Calculated properties

CuCl (110), ligand transfer Cl* + Al(CH3)3 → CH3* + AlCl(CH3)2, which hands CH3 to a top Cu atom (originally bonded to 3 Cl), 1.60 nm² cell by HSE06-D3(BJ)//r2SCAN+rVV10 (remark: r2SCAN+rVV10 missed its lab check on barriers; no saddle was found; the product has a lower form; the whole slab distorted, so it may not be the real surface) => activation barrier (from the adsorbed state) 1.93 eV
Si$_{0.5}$Ge$_{0.5}$(100) with coadsorbed OH (on every dimer Si) and H (on every dimer Ge) in an alternating-side pattern along the row, etch step (*GeH)(*Si)2Si(OH) + HF(g) + H2O(g) → (*GeH)(*Si)2SiF + H2O(g) + H2O(g) (HF replacing OH, with H2O as the proton's relay), at the Si that starts bonded to O at 1.66, Si at 2.35, Si at 2.36 and Ge at 2.47 Å, whose 1.66 Å bond breaks, 1.22 nm² cell by HSE06-D3(BJ)//r2SCAN+rVV10 with a ωB97M-V cluster correction (remark: r2SCAN+rVV10 missed its lab check on barriers; one random arrangement of the alloy; the saddle covers only part of the step) => activation barrier (from the adsorbed state) 0.74 eV, transition-state energy (relative to the separated reactants) -0.50 eV, reverse barrier (from the adsorbed products) 0.73 eV, overall barrier (largest rise from any state to a later one, desorption included) 0.86 eV
GeSe$_2$ in the amorphous state, reaction Se-Se + H2S → Se-SH + H-Se of one molecule with one Se-Se bond, at the bond with the lowest transition state found by PBE0-D3(BJ) on r2SCAN+rVV10 geometries (remark: barely checked against measurements; a learned potential made the glass; probably about 0.2 eV too low, to judge by coupled cluster on molecules; a higher saddle may lie on the way) => activation barrier (from the molecule's lowest state beside the bond) 1.31 eV
Ru(0001) surface, no adsorbates or surface termination groups, reaction Pt(MeCp)Me3 → Pt(MeCp)Me2* + Me* (dissociative adsorption), 1.01 nm² cell by rev-vdW-DF2//r2SCAN+rVV10 (remark: r2SCAN+rVV10 missed its lab check on barriers; a barrierless path may exist; a higher saddle may lie on the way; a lower path may exist; the path was followed in a higher electronic state) => activation barrier (from the adsorbed state) 0.81 eV, overall barrier (largest rise from any state to a later one) 0.81 eV
NH$_2$/OH/NH-terminated a-Si$_2$N$_2$O (1.7, 3.4 and 3.4 groups/nm², respectively), etch step (*N)(*O)2Si(NH2) + HCl(g) → (*N)(*O)SiCl(NH2) + *OH (HCl breaking the Si-O back bond), at the Si that starts bonded to O at 1.63, O at 1.64, N at 1.71 and N at 1.72 Å, whose 1.63 Å bond breaks, 1.18 nm² cell by rev-vdW-DF2//r2SCAN+rVV10 (remark: r2SCAN+rVV10 missed its lab check on barriers; a higher saddle may lie on the way; a proton is already shared or passed in the adsorbed state; its edge-sharing tetrahedra may be unusually reactive; one patch of a glass that a learned potential made; one site of one small amorphous model; the saddle covers only a later part of the step; the surface is metastable, as it has a lower form) => activation barrier (from the adsorbed state) 1.18 eV
α-cristobalite SiO2(101) with 4.9 single silanols per nm², reaction O-GeMe3* + O3 → O-GeMe2(OOOMe)* (oxidant's insertion; following O-H* + GeMe4 → O-GeMe3* + CH4; the grafted Ge is bonded to one O of the surface), 1.63 nm² cell by rev-vdW-DF2//r2SCAN+rVV10 (remark: not checked against measurements; one determinant describes ozone poorly) => activation barrier (from the adsorbed state) 0.95 eV, transition-state energy (relative to the separated reactants) 0.72 eV, reverse barrier 2.95 eV, overall barrier (largest rise from any state to a later one) 0.95 eV
(0001)-oriented beta-Si$_3$N$_4$ with surface concentrations of 6.0 NH$_2$/nm2 and 6.0 NH/nm2, reaction N-H* + N-ZnEt* → (N)2Zn* + C2H6 (later ligand exchange; following N-H* + ZnEt2 → N-ZnEt* + C2H6; the grafted Zn is bonded to one N and one NH2 of the surface), 1.50 nm² cell by r2SCAN+rVV10 (remark: this method missed its lab check on barriers; a lower path may exist; may be largely strain) => activation barrier 1.78 eV, reverse barrier (from the adsorbed products) 1.22 eV
HfF$_4$ (100), ligand transfer F* + AlH(CH3)2 → H* + AlF(CH3)2, which hands H to a top Hf atom (originally bonded to 6 F), 1.52 nm² cell by HSE06-D3(BJ)//r2SCAN+rVV10 (remark: r2SCAN+rVV10 missed its lab check on barriers; a higher saddle may lie on the way; a lower path may exist) => activation barrier (from the adsorbed state) 0.61 eV, transition-state energy (relative to the separated reactants) -1.24 eV, reverse barrier (from the adsorbed products) 0.32 eV, overall barrier (largest rise from any state to a later one, desorption included) 2.26 eV
Ge(100) (2×1) surface with two H per dimer, one on each dimer atom, reaction Ge-H* + Hf(NEtMe)4 → Ge-NEtMe* + HfH(NEtMe)3 (ligand's swap with surface hydrogen), 1.28 nm² cell by RPBE//r2SCAN+rVV10 (remark: not checked against measurements; crowded by its periodic images) => activation barrier (largest rise from a minimum to a saddle) 1.78 eV, transition-state energy (relative to the separated reactants) 2.43 eV, reverse barrier (largest rise from a minimum to a saddle) 0.13 eV
H-Si(110) surface with each top Si atom singly terminated, etch step (*Si)(*SiH)2Si(OCH3) + HF(g) → (*Si)(*SiH)SiF(OCH3) + *SiH2 (HF breaking the Si-Si chain bond), 1.25 nm² cell by HSE06-D3(BJ)//r2SCAN+rVV10 (remark: r2SCAN+rVV10 missed its lab check on barriers) => activation barrier (from the adsorbed state) 1.99 eV, transition-state energy (relative to the separated reactants) 1.68 eV, reverse barrier 1.78 eV
Al(111) surface, no adsorbates or surface termination groups, reaction TiCl4 → TiCl3* + Cl* (dissociative adsorption), 1.10 nm² cell by RPBE//r2SCAN+rVV10 (remark: r2SCAN+rVV10 missed its lab check on barriers; a structure isn't fully relaxed) => activation barrier (from the adsorbed state) 0.15 eV, transition-state energy (relative to the separated reactants) 0.24 eV, reverse barrier 0.13 eV, overall barrier (largest rise from any state to a later one) 0.24 eV
(111)B-oriented InAs with a clean 2×2 surface, reaction AsH2C(CH3)3(g) → AsHC(CH3)3* + H* (dissociative adsorption) at two atoms of one trimer (bare As and bare As), 1.92 nm² cell by r2SCAN+rVV10 (remark: this method missed its lab check on barriers) => activation barrier (from the adsorbed state) 1.87 eV, transition-state energy (relative to the separated reactants) 1.43 eV, reverse barrier 1.81 eV, overall barrier (largest rise from any state to a later one) 1.87 eV